Simulation summary

* alpha-germanium monoselenide (Pnma, orthorhombic), bromine on the selenium site (Br<sub>Se</sub>): r2SCAN+rVV10 d<sub>NN</sub>(Br–Ge) at q = +1 2.64 Å, bromine displacement from the lattice site in the +1 charge state 0.14 Å, d<sub>NN</sub>(Br–Ge) at q = -1 2.57 Å, bromine displacement from the lattice site in the -1 charge state 0.14 Å